First-principles data

hybrid DFT (HSE06) run on Zr4SeS3 [I4mm] finished: density of electronic states g(E) within roughly 0.4 eV on either side of the Fermi level = 0.446 states/eV per atom, highest Γ-point phonon frequency of the simulation cell = 322.0 1/cm
DFT (r2SCAN) run on lutetium copper oxide (LuCuO2) [No. 166] (remark: doubtful: two programs disagree under PBEsol) finished: hole effective mass m_h* harmonically averaged over directions = 2.203 m_e
PET-OMat-S (machine-learned potential) run on CoAuBi3 [P21/m], -1% biaxial strain in the (001) plane finished: lowest ω_opt(Γ) (< 0 if imaginary) = 29.88 1/cm
PET-OMat-S (machine-learned potential) run on intermetallic CaZr2Pt2 [No. 139] finished: lowest ω_opt(Γ) (< 0 if imaginary) = 102.4 1/cm
hybrid DFT (HSE06) run on zirconium nickel arsenide (ZrNiAs) [No. 194] finished: lowest ω_opt(Γ) (< 0 if imaginary) = 90.69 1/cm
DFT (PBEsol) run on cupric oxide (CuO) [No. 156] finished: lowest ω_opt(Γ) (< 0 if imaginary) = 35.31 1/cm
TASK run on calcium platinum oxide (Ca2PtO4) [No. 55] (remark: doubtful) finished: hole effective mass m_h* harmonically averaged over directions = 2.094 m_e
evGW0@r²SCAN run on strontium zinc cadmium oxide (Sr2Zn3CdO6) [No. 5] finished: theoretical band gap = 2.61 eV
DFT (PBEsol) run on intermetallic Ti4MoIr3 [No. 123] finished: volume = 14.8 Å³/atom
PET-OMat-S (machine-learned potential) run on intermetallic RhCu4Al5 [No. 123] finished: second-order elastic constant C11 = 127.0 GPa, second-order elastic constant C12 = 130.4 GPa, second-order elastic constant C13 = 122.9 GPa, second-order elastic constant C33 = 169.2 GPa, second-order elastic constant C44 = 78.11 GPa
PET-MAD-S 1.6 (machine-learned potential) run on cesium barium fluoride (CsBa2F5) [No. 139] finished: lowest ω_opt(Γ) (< 0 if imaginary) = -73.70 1/cm
MS-PBEl run on intermetallic BaSr2CaPt [No. 123] finished: density of electronic states g(E) within roughly 0.2 eV on either side of the Fermi level = 0.723 states/eV per atom
MACE-MPA-0 (machine-learned potential) run on B1 Co2 Ge1 Lu1 [No. 107] finished: volume = 13.0 Å³/atom
DFT (PBEsol) run on lanthanum copper phosphide (LaCu2P2) [No. 164] finished: density of electronic states g(E) within roughly 0.2 eV on either side of the Fermi level = 0.567 states/eV per atom, Voigt–Reuss–Hill shear modulus = 37.97 GPa, Hill Young's modulus E_H = 101.9 GPa, second-order elastic constant C11 = 171.4 GPa, second-order elastic constant C12 = 66.18 GPa, second-order elastic constant C13 = 74.39 GPa
rSCAN run on LaCd2 [P6/mmm] finished: theoretical band gap = 0.00 eV
DFT (r2SCAN) run on Ca1 Ge1 O5 Si1 [No. 15] (remark: doubtful) finished: hole effective mass m_h* harmonically averaged over directions = 2.826 m_e